Simulation summary

compound; symmetry; functional; net magnetic moment μ [Bohr magnetons per atom]
monoclinic Ge1 Np1 Se3 Tl1; P2_1/m; r2SCAN+rVV10; 0.67
monoclinic Cd1 O9 Pu2 Rb3; Cm; r2SCAN; 0.00
cubic Ta3 Ti1; Fm-3m; r2SCAN; 0.29
Bi6PuO12; P-1; r2SCAN+U; 0.11